clean (010)-oriented NiSi surface (Pnma convention, b shorter than a and c), C atom (bonded to 3 H, and to Ni of the surface) of intact adsorbed InMe3, coverage 0.89 × 10¹⁴ cm⁻² by r2SCAN ΔSCF on r2SCAN+rVV10 geometries (remark: not checked against measurements; the thin slab distorts; the surface is metastable, as it has a lower form; partly dissociated, with a bond stretched by over 18%; at best metastable, as a reacted form is lower) → work-function-corrected C 1s BE shift (adsorbate-free surface Φ added) relative to C coordinated to 3 H and one In in trimethylindium (TMI) vapor -1.58 eV, initial-state part of the C 1s shift (relative to C bonded to 3 H and In in gaseous InMe3, after adding the adsorbate-free surface's work function) 0.92 eV, final-state (screening) part of the C 1s shift (relative to C bonded to 3 H and In in gaseous InMe3, after adding the adsorbate-free surface's work function) -2.50 eV
SiO2(101) (α-cristobalite, 4.9 single silanols/nm²), band of the O-H stretch of OH bonded to Hf (the 3rd highest in wavenumber of 3 such; one mode per cell) at the reacting site before the step Hf-O-H* + SiCl4 → Hf-O-SiCl3* + HCl (earlier: HfCl4 binds at O-H and loses Cl as HCl, then H2O replaces the grafted group's Cl with OH, releasing HCl (three times)), 1.6 nm² per periodic cell by rev-vdW-DF2 (remark: not checked against measurements) → infrared band strength per cell for out-of-plane polarisation 18 km/mol
bare Mo(110), MoOCl4 adsorbed on a full inhibitor layer of bis(dimethylamino)dimethylsilane (bound by SiMe2(NMe2)2 → SiC6H17N2* + ½ H2; 2.0 per nm²), 1.54 nm² cell by transition-state theory on rev-vdW-DF2//r2SCAN+rVV10 (remark: not checked against measurements; the adsorbed precursor is ionized, so this holds only at about one per cell; with estimated vibrations) → activation energy of non-dissociative desorption at 400 °C (Arrhenius) 2.39 eV, log10 k_des (k_des in s⁻¹) for desorption of the intact molecule at 250 °C -6.5, log10 k_des (k_des in s⁻¹) for desorption of the intact molecule at 400 °C -1.3, log10 k_des (k_des in s⁻¹) for desorption of the intact molecule at 550 °C 1.9
a-InGaZnO (In:Ga:Zn = 2:2:1), O atom (bonded to 2 In and 1 Ga at 1.84 to 2.15 Å), non-defective cell, melt-quench realization 4 by r2SCAN with semicore states (remark: such values missed their lab check; a learned potential made the glass) → electric quadrupole coupling constant C_Q of the O-17 nucleus 4.82 MHz
otherwise hydrogen-covered germanium (110) face, band of the Ge-Si stretch of SiH bonded to two Cl and Ge (one mode per cell) at the reacting site after the step SiH2Cl2(g) → SiHCl2* + H* (at two bonded surface atoms (bare Ge and bare Ge)), 1.4 nm² per periodic cell by r2SCAN+rVV10 (remark: the product may have lower forms) → mean bond length ⟨r⟩ of the stretching bonds 2.398 angstrom, longitudinal interatomic force constant (Cartesian IFC) of the bond 8.1 eV/Å², band composition (share of the assigned motion) 67 %
hydroxyl-terminated beta-Ga2O3 (010) surface carrying 5.8 OH/nm² at terminal sites and 5.8 OH/nm² at bridging sites, C atom (in C6H6N; bonded to N and 2 C) of the adsorbed product of the step OH* + aniline → NHPh* + H2O, coverage 0.73 × 10¹⁴ cm⁻² by r2SCAN+rVV10 (remark: the product may have lower forms) → bond length d(C-N) 1.38 angstrom, carbon–carbon bond length 1.41 angstrom, perpendicular height above the outermost heavy atom of the adsorbate-free substrate 0.8 angstrom
a-InGaZnO4 obtained at a quenching rate of 270 K ps⁻¹, O atom (bonded to 2 In and 1 Ga; 3.28 Å from the defect) at an O vacancy holding one H (charge -1; as H on metal; the missing O was bonded to 1 In, 1 Ga and 1 Zn; nearest metals Zn at 1.6 Å, In at 2.0 Å, Ga at 2.5 Å, Zn at 3.1 Å and Zn at 3.5 Å) by LAK on r2SCAN geometries (remark: such values missed their lab check; a learned potential made the glass; it may ionize in a larger cell; metals trap two of the electrons, and in HSE06 such forms are almost never as stable as charge +1; includes a lasting rearrangement of the glass) → electric quadrupole coupling constant C_Q of the O-17 nucleus 3.88 MHz
gas-phase reaction WO2Cl → WOCl + O by RPBE//PBE0-D3(BJ) (remark: not checked against measurements) → ΔH_298K of reaction 696.9 kJ/mol
gaseous Sn(iPr)(NMe2), name: (dimethylamido)(isopropyl)tin by ωB97M-V without VV10//ωB97X-D3(BJ) (remark: not checked against measurements) → static isotropic electronic polarizability α_iso 18.2 Å3
organosilica glass (SiCOH) with Si:CH3 = 3:2 (model composition Si27C18O45H54), reaction Si-CH3 + HBr → Si-Br + CH4 of one molecule with one Si-CH3 bond, for one 1.83 Å Si–C bond selected for low transition-state energy, attacked Si coordinated by 3 O and 1 C, leaving C by 3 H and 1 Si, at 110°, 110° and 113° to the breaking bond by transition-state theory on r2SCAN+rVV10 (remark: not checked against measurements; the glass is a bond-switching model; no tunnelling or back reaction) → common logarithm of the preexponential factor A in s⁻¹ (T = 900 °C, zero-point contribution included) 12.4
a-InGaZnO (In:Ga:Zn = 1:3:6), O atom (bonded to 1 Ga and 2 Zn at 1.79 to 1.94 Å), non-defective cell, melt-quench realization 1 by r2SCAN with semicore states (remark: such values missed their lab check; a learned potential made the glass) → electric quadrupole coupling constant C_Q of the O-17 nucleus 4.77 MHz
surface step BH2OC(CH3)(CHC(CH3)(O))* → BHOC(CH3)(CHC(CH3)(O))* + H* on the Ru(0001) surface by optB88-vdW//rev-vdW-DF2 (remark: the same calculation in rev-vdW-DF2 missed its lab check) → forward activation barrier from the adsorbed reactant 0.10 eV, energy of the activated complex relative to the reactant in the gas phase -2.41 eV
disordered RuO2/Ru(0001) with 3.8 OH nm⁻², a stand-in for ruthenium's native oxide, reaction Hacac → C5H7O2* + H* (by C-H scission; Hacac = acetylacetone (enol)), in-plane cell area 1.57 nm² by r2SCAN+rVV10 (remark: one patch of a glass that a learned potential made) → d(H–O) of the new bond in the product 0.99 angstrom, d(C–O) of the new bond in the product 1.44 angstrom
bixbyite In2O3 (Ia-3), vacancy of O next to interstitial H, net spin 0 μB at charge +3 and 1 μB at charge +2 by hybrid DFT (HSE06) (remark: one charge is never the lowest (negative U); the pair isn't bound at some charges; the host also self-traps holes; such values missed their lab check) → 0 K emission peak width (FWHM) for capture of a VBM hole by the +2 charge state 0.39 eV
surface reaction CH2C(CH)O* + O* ⟶ CH2C(C)O* + OH* on the Rh(111) slab by optB88-vdW//rev-vdW-DF2 (remark: the same calculation in rev-vdW-DF2 missed its lab check) → ΔE‡ from the separately adsorbed reactants 1.37 eV
bare Co(0001) slab, reaction WF6 → WF5* + F*, in-plane cell area 0.84 nm² by rev-vdW-DF2//r2SCAN+rVV10 (remark: not checked against measurements) → ΔE, separated reactants → adsorbed products, annealed surface -0.49 eV
the gas-phase dissociative ionization e⁻ + SiHFClBr → SiHClBr + F⁺ + 2 e⁻ by B2GP-PLYP-D3(BJ)//ωB97X-D3(BJ) (remark: not checked against measurements) → minimum energy thermochemically required for the reaction at 0 K 23.87 eV
gas-phase dissociative ionization e⁻ + TiMeF3 → TiF3 + CH3⁺ + 2 e⁻ by r2SCAN-D4//ωB97X-D3(BJ) (remark: not checked against measurements) → minimum energy thermochemically required for the reaction at 0 K 12.68 eV
SiCl2F* -> SiClF* + Cl* on PtSi(011) with Si termination, in the b < a < c setting by rev-vdW-DF2 (remark: this method missed its lab check) → forward activation barrier from the adsorbed reactant 0.34 eV
H interstitial in amorphous In-Ga-Zn-O (In:Ga:Zn = 2:3:1), N = 174 atoms, sample 2 by HISS (remark: a learned potential made the glass; not checked against measurements) → thermodynamic transition level (+1/-1) below EC (most favorable site per charge state, only hydride configurations at q = -1) -0.47 eV, trap depth below EC of the (+1/-1) level, with the energetically preferred site taken for each charge -0.32 eV
a-InGaZnO (In:Ga:Zn = 4:1:1), In atom (bonded to 6 O; 3.93 Å from the defect) at an O vacancy (charge 0; the missing O was bonded to 2 In and 2 Ga; nearest metals Ga at 1.5 Å, Ga at 1.7 Å, In at 2.3 Å, In at 2.4 Å and Ga at 3.4 Å) by HSE06 on r2SCAN geometries (remark: such values missed their lab check, which had only other elements; a learned potential made the glass; the structure isn't a minimum in HSE06; the sign means little, as η is near 1) → indium-115 quadrupolar coupling C_Q 224 MHz
bimolecular gas-phase addition step SiH4 + MoOF4 → MoH(SiH3O)F4 by ωB97X-D3(BJ) → Hirshfeld partial charge on Mo in the reaction product 1.02 e, Hirshfeld partial charge on Si in the reaction product 0.39 e
thiophene adsorbed on bare monoclinic HfO2(-111), coverage 0.76 per nm², intact by r2SCAN+rVV10 → min. d(S–Hf), adsorbate S to surface Hf 3.07 angstrom, largest change in d(S–C) from the free to the adsorbed molecule 0.018 angstrom, largest change in carbon-carbon bond length on adsorption 0.011 angstrom
Sn-doped polar orthorhombic (Pca2_1) Hf0.5Zr0.5O2 with Sn on 6.25% of the cation sites and uncompensated vacancies on 3.12% of the O sites, mechanically free, single Hf15Zr15Sn2O62 SQS, monodomain, long axis as 1, polarization as 3, sign of P taken from the fluorite reference by hybrid DFT (HSE06) (remark: not checked against measurements) → piezoelectric modulus d33 -1.0 pm/V, piezoelectric modulus d31 -4.9 pm/V, piezoelectric modulus d32 -2.7 pm/V, piezoelectric modulus d15 -5.5 pm/V, piezoelectric modulus d24 6.4 pm/V, substrate-clamped piezoelectric response d33,f along c -3.01 pm/V
W(110) with 0.9×10¹⁴ F/cm² on its terrace, etch step *W + *F → WF(g) (the W is an adatom, and takes F from the terrace), 1.13 nm² slab cell by r2SCAN+rVV10 (remark: not checked against measurements; a higher saddle may lie on the way; a structure isn't fully relaxed; the saddle may be that of another motion) → reverse barrier from the adsorbed products 0.31 eV
amorphous In-Ga-Zn oxide (In:Ga:Zn = 10:1:1), In atom (bonded to 5 O; 2.72 Å from the defect) at interstitial H (charge -1; as a hydroxyl; nearest metals In at 2.6 Å, Ga at 2.7 Å, In at 2.7 Å, In at 2.7 Å and In at 2.8 Å) by DFT (r2SCAN) (remark: such values missed their lab check, which had only other elements; a learned potential made the glass; it may ionize in a larger cell; metals trap two of the electrons, and in HSE06 such forms are almost never as stable as charge +1) → indium-115 quadrupolar coupling C_Q -221 MHz, quadrupolar asymmetry 0.87
gas-phase dissociative electron attachment e⁻ + ZnH(iPr) → Zn(iPr) + H⁻ by ωB97M-V//ωB97X-D3(BJ) (remark: not checked against measurements) → minimum energy thermochemically required for the reaction at 0 K 2.51 eV
unmodified iridium (111), ordered monolayer of the thiol C8H18S (R-SH → RS* + ½ H2, R = octyl) by BEEF-vdW on rev-vdW-DF2 geometries (remark: this kind of calculation missed its lab check) → surface coverage that minimizes the energy per molecule (out of 3.93, 4.49 and 5.24) 3.93 molecules/nm²
m-ZrO2(001) surface hydroxylated with 7.5 bridge-bonded OH per nm², reaction O-H* + Zr(NEtMe)4 → O-Zr(NEtMe)3* + HNEtMe (first ligand exchange), in-plane supercell area 1.07 nm² by r2SCAN+rVV10 → d(Zr-O) of the new bond, product 1.96 angstrom
SiI2N(C(CH3)(NCH3))(CH3) adsorbed on Ru/Si-terminated CsCl-type RuSi(110) by rev-vdW-DF2 (remark: this method missed its lab check) → formation energy referenced to gas-phase CH4, NH3, SiH4, HI and H2 0.04 eV
single H2O inserted into amorphous In-Ga-Zn oxide (5:1:3 cation ratio) as an intact molecule or an OH pair, at a site beside a void where it rests at charge 0 as two hydroxyls, with O bonded to In at 2.09 Å, In at 2.21 Å, and O bonded to Zn at 2.06 Å, In at 2.16 Å, In at 2.45 Å by DD-PBE0 (remark: a learned potential made the glass; not checked against measurements, and a related check on crystals missed; one site in one model; includes a lasting rearrangement of the glass) → E(2 OH) − E(intact molecule) -1.12 eV
AlN(10-10), bare before modification, with each of 3.2 N per nm² replaced by 3 Cl, 0.93 nm² slab cell by r2SCAN+rVV10 (remark: from a provisional projection) → ICOHP(Cl-Al), mean for added Cl bonded to 2 Al -4.58 eV, mean chlorine–aluminum bond order (ICOBI) for added chlorine bound to 2 Al 0.51